Simulation summary

- Ru3Ta2 (Pnma): r²SCAN formation energy from the elements -0.43 eV/atom
- BaIrO4 (P1): HSE06 theoretical Eg 1.58 eV
- Co2FeMn (P4/mmm): r²SCAN bulk elastic modulus 205 GPa
- MoO7Y2 (P21): r2SCAN+rVV10 net magnetic moment μ 0.00 μ_B/atom
- Cu6ZnSn (I41/amd): r²SCAN formation energy from the elements 0.01 eV/atom
- ZnScO2 (P2/m): r²SCAN theoretical density 3.85 g/cm^3, E_coh 5.37 eV/atom
- MoTlAsS (R3m): r2SCAN+rVV10 theoretical density 8.30 g/cm^3, energy above the convex hull of competing phases 53 meV atom⁻¹, E_coh 4.06 eV/atom, DOS(EF) 0.39 per eV per atom
- MnO5Sr3 (P4cc): r2SCAN+U cell volume per atom 15.4 Å³ per atom
- BeNi2Si(210) surface (P21), no spin: r²SCAN surface formation energy 2.23 J m⁻²
- AsCoMn (F-43m): r²SCAN cell volume per atom 14.2 Å³ per atom
- In2O4Zn3 (R-3m): r²SCAN net magnetic moment μ 0.00 μ_B/atom
- Ga2O3Pd (R-3m): r²SCAN formation energy from the elements -1.50 eV/atom
- BeGeSr (P63/mmc): r²SCAN formation energy from the elements -0.45 eV/atom
- CoSi2Tc (P21), no spin: r²SCAN formation energy from the elements -0.45 eV/atom
- Si3Sr3Y2 (P4/mbm): r²SCAN (remark: the magnetic order is undecided) net magnetic moment μ 0.12 μ_B/atom
- CoRhTe6Zr (P-3m1): r2SCAN+rVV10 theoretical density 7.35 g/cm^3, energy above the convex hull of competing phases 33 meV atom⁻¹, E_coh 4.08 eV/atom, DOS(EF) 0.43 per eV per atom
- BaCu2O5Y(102) surface (P4/mmm): r²SCAN surface formation energy 1.02 J m⁻²
- Mg3B2N4 (R-3m): r²SCAN cell volume per atom 13.1 Å³ per atom
- Ca4O5V (C2/m): r²SCAN theoretical density 3.77 g/cm^3, energy above the convex hull of competing phases 36 meV atom⁻¹, E_coh 5.72 eV/atom
- Co2GaTaS6 (P63/mmc): r2SCAN+rVV10 theoretical density 5.57 g/cm^3, energy above the convex hull of competing phases 72 meV atom⁻¹, E_coh 4.74 eV/atom, DOS(EF) 0.29 per eV per atom
- Ni3Rh5 (P-6m2): r²SCAN net magnetic moment μ 0.84 μ_B/atom
- VO (Pmmn), start: r²SCAN: spin-polarised G₀W₀@r2SCAN lowest empty d level relative to the conduction band minimum (G0W0 on top of r²SCAN) 0.00 eV
- FeRu(20-21) surface (P-6m2): r²SCAN surface formation energy 2.66 J m⁻²
- LaNiO2 (C2/m): r2SCAN+U cell volume per atom 18.1 Å³ per atom
- NiYZn4 (Cccm): r²SCAN formation energy from the elements -0.35 eV/atom
- LiMnSe2 (Pnnm): r²SCAN modulus of rigidity 29 GPa, modulus of elasticity 72 GPa
- Ni2SbTe(11-22) surface (P-6m2), no spin: r²SCAN surface formation energy 0.70 J m⁻²
- SrSn2Se5 (Pccn): r²SCAN net magnetic moment μ 0.00 μ_B/atom
- CdF2Na2O (P4/nmm): r2SCAN+rVV10 modulus of rigidity 42 GPa, modulus of elasticity 108 GPa
- NiPdF4 (I41/a): r2SCAN+U largest atom-resolved magnetic moment 1.73 Bohr magnetons, saturation magnetic polarisation Js 0.00 T, magnetic energy difference ΔE = E_other − EFM (lowest-energy other order) -48 meV per magnetic atom
- BeCd4O5 (Cmc21): r²SCAN cell volume per atom 12.6 Å³ per atom
- thorium monocarbide (P-3m1): derived from the RPA on the volume (on r2SCAN's orbitals) thorium density in the compound from the random-phase approximation 10.09 g/cm^3